{"formula": "α-cristobalite SiO2(101) with 4.9 single silanols per nm², after adsorbing 3.7 HCl per nm²", "case": "removal of one surface atom as H2O(g), 1.63 nm² cell", "xc": "rev-vdW-DF2//r2SCAN+rVV10", "remark": "not checked against measurements; an upper bound", "removal energy at the easiest site found, with any ligands taken from the surface [eV]": 1.03}
{"formula": "glassy InGaZnO4", "case": "O atom (bonded to 1 In, 1 Ga and 1 Zn; 3.21 Å from the defect) at an O vacancy (charge 0; the missing O was bonded to 3 In; nearest metals In at 1.7 Å, In at 1.8 Å, In at 2.1 Å, Zn at 3.1 Å and In at 3.2 Å)", "xc": "r2SCAN", "remark": "such values missed their lab check; a learned potential made the glass", "¹⁷O quadrupole coupling C_Q (eQV_zz/h) [MHz]": 4.56, "quadrupolar asymmetry": 0.12}
{"formula": "Ni_2 adsorbed on the (2×2) O(hcp)/Ru(0001) surface at 0.25 ML O coverage", "case": "lowest-energy structure found, unreacted with the surface", "xc": "r2SCAN+rVV10", "remark": "this method missed its lab check; the slab's magnetism may be an artefact", "Eb/n relative to isolated adatoms (positive = attractive) [eV]": 0.28, "dissociation energy for loss of one atom as an isolated adatom [eV]": 0.56, "excess energy per atom relative to the bulk metal [eV]": 1.11, "cluster binding energy per atom with respect to atoms in vacuum (> 0 if bound) [eV]": 3.74}
{"formula": "the Σ53 (720)[001] symmetric tilt grain boundary in diamond-cubic Si", "xc": "r2SCAN", "remark": "not checked against measurements", "work of separation relative to the crystal's relaxed free surfaces [J/m2]": 2.59, "ideal work of cleavage of the bulk crystal on the GB planes [J/m2]": 3.21}
{"formula": "single W adatom on Mo(110) covered by one pseudomorphic Nb layer", "xc": "transition-state theory on RPBE with r2SCAN+rVV10's prefactor", "remark": "not checked against measurements; the added element's arrangement is assumed", "jump rate per path along the easiest diffusion direction at 25 °C [s⁻¹]": 150000, "jump rate per path along the easiest diffusion direction at 100 °C [s⁻¹]": 3.8e+06, "jump rate per path along the easiest diffusion direction at 250 °C [s⁻¹]": 1.5e+08, "jump rate per path along the easiest diffusion direction at 400 °C [s⁻¹]": 1.1e+09}
{"formula": "gaseous VO(OH)", "case": "name: hydroxooxovanadium", "xc": "r2SCAN-D4//ωB97X-D3(BJ)", "remark": "not checked against measurements; an electronic state is unsure", "ionization energy (adiabatic) [eV]": 7.74}
{"formula": "freestanding (101)-oriented HfO2 thin film 8 cation layers thick, cut from the ferroelectric orthorhombic Pca2_1 phase", "case": "c-axis polarization, per 36 Å² cell: 2 extra OH⁻ on the positive side, 2 extra H⁺ on the negative side", "xc": "LDA on r2SCAN+rVV10 geometries", "remark": "not checked against measurements; sensitive to the arrangement of H", "electron potential energy in vacuum outside the positive polar surface minus that outside the negative one [eV]": 0.00}
{"formula": "gas-phase dissociative electron attachment e⁻ + GeH2(NCMe) → GeH(NCMe)⁻ (as loosely held pieces) + H", "case": "NCMe: acetonitrile", "xc": "r2SCAN-D4//ωB97X-D3(BJ)", "remark": "not checked against measurements", "Eth (thermochemical, 0 K) [eV]": 1.86}